DFT results

r2SCAN gives TiPdGe in #129 a theoretical bandgap of 0.00 eV.
LDA (VWN) gives ordered W0.8Mo0.2N in #8 (external pressure of 4 GPa) a theoretical bandgap of 0.00 eV.